We ran GGA-PBEsol on orthorhombic MnCo2 (space group No. 63) and found that its atomic volume is 9.9 Å³/atom.